Simulation summary

According to r2SCAN+rVV10, C6H15ClN2O (space group No. 4) has a volume of 8.8 Å³ per atom.
According to r²SCAN, AcRhH6 (space group No. 166) has a gap slope with pressure of -2.1 meV/GPa, a calculated gap slope with log volume of 0.13 eV, a calculated least direct gap slope with log volume of 2.37 eV and a hydrostatic bulk modulus of 64.3 GPa.
At the r²SCAN level, Y3Mg3PdCuAu (space group No. 174) shows a shear modulus of 22.6 GPa, a Young's modulus of 61.3 GPa, a Poisson ratio of 0.36, a density of 5.96 g/cm³, a hydrostatic bulk modulus of 71.5 GPa and a universal anisotropy index of 1.8.
According to r²SCAN, Pd7BiSb2 (space group No. 139) has a mean Bader charge (Pd) of -0.25 e, a mean Bader charge (Bi) of 0.59 e and a mean Bader charge (Sb) of 0.58 e.
At the r²SCAN level, La3MgP2N6 (space group No. 164) shows an electrons per atom (filled shells, La 5d) of 1.4, a band centre from the Fermi level (filled shells, La 5d) of -3.07 eV, an electrons per atom (filled shells, La 4f) of 0.2, a band centre from the Fermi level (filled shells, La 4f) of -2.08 eV, an electrons per atom (filled shells, P 3p) of 1.8 and a band centre from the Fermi level (filled shells, P 3p) of -4.60 eV.
At the r2SCAN+rVV10 level, C16H13Br2ClN2O3 (space group No. 4) shows a mean Bader charge (C) of 0.32 e, a mean Bader charge (H) of 0.11 e, a mean Bader charge (O) of -1.21 e, a mean Bader charge (N) of -1.30 e, a mean Bader charge (Br) of -0.04 e and a mean Bader charge (Cl) of -0.23 e.
According to r2SCAN shifted to the HSE06 gap, HgZnS2 (space group I-42d) has a refractive index at 589 nm (across c) of 2.81 and a refractive index at 589 nm (along c) of 2.72.
At the r²SCAN level, Cd2B2O5 (space group No. 2) shows a shear modulus of 33.0 GPa, a Young's modulus of 90.0 GPa, a Poisson ratio of 0.36, a density of 5.14 g/cm³, a hydrostatic bulk modulus of 101 GPa and a universal anisotropy index of 1.6.
According to r²SCAN, Hf2Rh3 (space group No. 12) has an electrons per atom (filled shells, Hf 5d) of 2.8, a band centre from the Fermi level (filled shells, Hf 5d) of -3.23 eV, an electrons per atom (filled shells, Rh 4d) of 8.3 and a band centre from the Fermi level (filled shells, Rh 4d) of -2.99 eV.
At the r2SCAN+rVV10 level, C6H8BKN4 (space group No. 36) shows an electron mass (along b) of 1.3 m_e, an electron mass (along a) of 2.2 m_e and an electron mass (along c) of 4.2 m_e.
At the r²SCAN level, Mg4Pd2PtAg (space group No. 166) shows a width of hyperbolic range of 0.00 eV and a mean interband ε2 from 800 to 2500 nm of 27.
According to r2SCAN+rVV10, C4H6CuO6 (space group P21/c) has an elastic constant (C44) of 24.1 GPa, an elastic constant (C55) of 26.8 GPa, an elastic constant (C66) of 10.0 GPa, an elastic constant (C15) of 18.1 GPa, an elastic constant (C25) of -7.1 GPa and an elastic constant (C35) of 18.2 GPa.
According to HSE06, Ca2MnSnCl8 (space group No. 10) has a sizes of the largest moments within atomic spheres (Mn) of 4.51 μB.
According to r²SCAN, Au2AgIn (space group No. 119) has an electrons per atom (filled shells, In 5p) of 2.4 and a band centre from the Fermi level (filled shells, In 5p) of -3.99 eV.
At the r2SCAN+rVV10 level, Ba3SnS5 (space group I4/mcm) shows a volume of 28.3 Å³ per atom.
At the r²SCAN level, Hf2CuBi (space group No. 11) shows an electrons per atom (filled shells, Hf 5d) of 3.2, a band centre from the Fermi level (filled shells, Hf 5d) of -2.02 eV, an electrons per atom (filled shells, Cu 3d) of 9.6, a band centre from the Fermi level (filled shells, Cu 3d) of -3.73 eV, an electrons per atom (filled shells, Bi 6s) of 1.6 and a band centre from the Fermi level (filled shells, Bi 6s) of -12.05 eV.
At the r2SCAN+rVV10 level, Ra2TeSe (space group R-3m) shows a volume of 43.0 Å³ per atom.
At the r2SCAN+U level, Sr3MnRuO7 (space group No. 107) shows a hydrostatic bulk modulus of 133 GPa.
According to r2SCAN+U, BaCo(PO4)2 (space group No. 148) has an electron density of states mass of 11 m_e, an effective density of conduction states at 300 K of 9.3e+20 per cm³, a distance to the next conduction band of its spin of 0.20 eV, a hole mass of 7.1 m_e, a hole density of states mass of 9.7 m_e and an effective density of valence states at 300 K of 7.5e+20 per cm³.
At the r²SCAN level, Cu3SeS (space group No. 186) shows a nearest neighbours (Cu–S) of 2.22 Å and a nearest neighbours (Cu–Se) of 2.45 Å.
At the r2SCAN+rVV10 shifted to the HSE06 gap level, C7H3N3O4 (space group No. 60) shows a refractive index at long wavelengths of 1.90, an electronic permittivity of 3.61, a refractive index at 589 nm of 1.99, a birefringence at long wavelengths of 0.549, a birefringence at 589 nm of 0.632 and a Abbe number of 13.
At the r²SCAN level, V5WMo6 (space group No. 71) shows a colour CIELAB (L*) of 81, a colour CIELAB (a*) of -1, a colour CIELAB (b*) of 2 and a colour CIELAB (C*) of 2.
At the r²SCAN level, PrCo2As2 (space group No. 139) shows a site moments without 4f moments (Co) of 0.99 μB.
According to r2SCAN+rVV10, Sc4MgSb5 (space group Immm) has a colour CIELAB (L*) of 72, a colour CIELAB (a*) of -1, a colour CIELAB (b*) of -1 and a colour CIELAB (C*) of 1.